LDA run on Al4Ba2Si3Ge (#115) finished: average DOS within approximately ±0.2 eV of the Fermi level = 0.367 states/eV per atom
r²SCAN run on AcBr2I (#63), +1% [010] uniaxial strain (remark: without LO-TO splitting) finished: highest optical phonon frequency at Γ = 145 cm^-1